First-principles data

Compound, Space group, System, Method, Remark, Hf 4f core-electron binding energy shift (ΔCEBE) relative to the pristine lattice [eV]
HfSiO4, I41/amd, "P on Si's site, charge +1, atom: Hf with 8 O at 2.10 to 2.35 Å, 3.0 Å from the defect", PBEsol ΔSCF on r2SCAN geometries, "such values missed their lab check, which had only other elements; the frozen core may make Hf's shifts 10 to 20% too large", 0.44
monoclinic HfO2, P21/c, "P on O's site, charge -1, on the O site with 3 Hf at 2.04 to 2.14 Å, atom: Hf with 6 O at 2.05 to 2.35 Å and 1 P at 2.38 Å, 2.4 Å from the defect", PBEsol ΔSCF on r2SCAN geometries, "such values missed their lab check, which had only other elements; the frozen core may make Hf's shifts 10 to 20% too large", -0.89